DFT results

Calculations on the (11-20) facet of ScZrSnC in P-6m2 (5.0-Å-thick slab) with HSE06 (remark: doubtful: it includes the strain energy of another functional's geometry) yield a surface energy γ of 1.90 J/m2.
With r2SCAN+SOC, we obtain for the (100) facet of PbCdZn2Se4 in I-4 (15.3-Å-thick slab) (remark: doubtful: it includes the strain energy of another functional's geometry) a surface energy γ of 0.31 J/m2.
With PET-OMat-S (machine-learned potential), we obtain for the (100) facet of UFe4Sn2 in P4_2/mnm (7.1-Å-thick slab) a surface energy γ of 1.10 J/m2.
With r2SCAN+SOC, we obtain for the (110) facet of strontium hexafluorogermanate in Fm-3m (11.9-Å-thick slab) a surface energy γ of 0.57 J/m2.
Calculations on the (110) facet of caesium peroxide in Cmce (15.9-Å-thick slab) with PBEsol yield a surface energy γ of 0.22 J/m2.
Calculations on the (11-20) surface of Ti2InS in R3m (10.0 Å film) with r2SCAN (remark: doubtful: it includes the strain energy of another functional's geometry) yield a surface energy γ of 1.26 J/m2.
With HSE06, we obtain for the (010) facet of Ag3BrI2 in Imm2 (13.5-Å-thick slab) (remark: doubtful: it includes the strain energy of another functional's geometry) a surface energy γ of 0.14 J/m2.
With r2SCAN, we obtain for the (110) facet of TaRuFeAl in F-43m (8.5-Å-thick slab) a surface energy γ of 2.79 J/m2.